Calculated properties

Ga2S2Te (Cc) (ε_[100] = -3%, uniaxial) was studied in GW (G0W0 from PBEsol), where its calculated band gap equals 2.72 eV. Within r2SCAN meta-GGA, LiRbK2OI2 (I4mm) is found to have a calculated band gap of 2.31 eV.